Simulation summary

Task: estimate the DFT (PBE) result for K2Ge2Se5 (space group P21/m, monoclinic) (+4.5% [001]/[010] shear strain).
Answer: shear stress component 0.101 GPa

Task: estimate the DFT (PBEsol) result for AuAg9In2 (space group P4/mmm, tetragonal).
Answer: E_form -0.06 eV atom⁻¹